Simulation summary

formula	symmetry	system	expt.	functional	remark	result
211 MAX phase Nb2AlC	-	N_C, 1 of 8 replaced	-	PET-OMat-S (machine-learned potential)	-	ΔE_sub -0.8 eV
orthorhombic MgHg3ZnTe5	Imm2	(100) surface plane, d_slab = 9.1 Å	-	HSE06	-	computed lowest direct bandgap 1.723 eV
alpha-MgPd3	I4/mmm	Cd substituting for Pd (site 1 of 3), 8.33% Cd	-	PBE	doubtful	mean density of states in a window of roughly ±0.4 eV centred on E_F 0.537 states/eV per atom
tetragonal CaFeCoP2	I-4m2	(100) surface plane, d_slab = 5.7 Å	-	PET-OMat-S (machine-learned potential)	-	surface energy σ 1.5 J/m2
hcp indium	P6_3/mmc	(0001) surface plane, d_slab = 7.9 Å	In (phase not stated): mean surface energy 0.674 J/m² (high temperature, printed temperature unit doubtful)	PET-OMat-S (machine-learned potential)	-	surface energy σ 0.2 J/m2
BePdF6	R-3	Cu substituting for Pd, 1 in 4	-	LAK	doubtful: it includes the strain energy of another functional's geometry	ΔE_sub 1.1 eV
α-lithium gallate	-	(11-20) surface plane, d_slab = 4.4 Å	-	HSE06@PBE	-	EA 3.2 eV
Hf2Zr3VN6	C2	-	-	PBEsol	-	lattice parameter a 5.470 Å; lattice constant b 9.520 Å; length of lattice vector c 5.463 Å; ρ 9.468 g/cm³; average distance from each atom to its closest neighbor 2.210 Å; mean nearest-neighbour (NN) distance of vanadium for a coordination number of 6 2.215 Å
hexagonal Li2AgP	P6_3/mmc	(0001) surface plane, d_slab = 19.0 Å	-	revPBE	-	electron work function 1.8 eV
monoclinic Hf2Ti4C3N3	C2	neutral V_Ti (site 1 of 2), supercell size: 36 atoms	-	r2SCAN	-	mean density of states in a window of roughly ±0.4 eV centred on E_F 0.215 states/eV per atom
triclinic KNa3Ba2Sn2O8	P1	-	-	MACE-MPA-0 (machine-learned potential)	-	ΔE_f -1.9 eV/atom
ZrO2 (zirconium dioxide)	-	thin film exposing the (001) face, ≈8-Å-thick layer	-	r2SCAN	-	EA 1.9 eV
orthorhombic MgMn3F8	Immm	neutral O_i, supercell size: 24 atoms	-	HSEsol	-	computed energy gap between occupied and unoccupied states 1.918 eV; total spin magnetic moment of the cell 10 μB; largest atomic spin magnetic moment 4.653 μB
trigonal WMoSe3Te	P3m1	I_Se (site 6 of 6), I doping level: 16.7%	-	r2SCAN	doubtful	total spin magnetic moment of the cell 0.208 μB; largest atomic spin magnetic moment 0.125 μB
B2 ScRh	Pm-3m	(110) surface, 6.8 Å film	-	PBEsol	doubtful	electron work function 4.1 eV
rhombohedral TaAl	R-3m	(10-10) surface plane, d_slab = 5.1 Å	-	PBE	-	electron work function 4.1 eV
tetragonal BaSrHf2O6	I-42m	(100) surface plane, d_slab = 5.8 Å	-	PBEsol	-	EA 1.4 eV
orthorhombic HfTa2Nb2C5	Imm2	-	-	r2SCAN	doubtful: the k-mesh, or the interpolation on it, may be too coarse	mean density of states in a window of roughly ±0.2 eV centred on E_F 0.267 states/eV per atom
trigonal Al2CS	P3m1	(11-20) surface plane, d_slab = 3.4 Å	-	HSE06@PBE	-	ionization potential 5.8 eV
cubic Ge7C	P-43m	-	-	PBE	-	bulk modulus B 72 GPa
Fe2CoNi	P4/mmm	Li substituting for Ni, 25% Li	-	LDA	doubtful	mean density of states in a window of roughly ±0.4 eV centred on E_F 1.188 states/eV per atom
trigonal HfSiC2	P3m1	P_C (next to 1 Si), 1 of 16 replaced	-	r2SCAN	-	lattice parameter a 3.339 Å; length of lattice vector c 11.19 Å; average distance from the dopant site to its nearest neighbor 2.156 Å; per-atom volume change ΔV/V_0 3.272 %
hexagonal AgRhO2	P6_3/mmc	(10-10) surface plane, d_slab = 10.6 Å	-	PW91	-	EA 4.6 eV
monoclinic GeSiN2O	P2_1	(100) surface plane, d_slab = 19.2 Å	-	PBE0@PBE	-	computed lowest direct bandgap 5.336 eV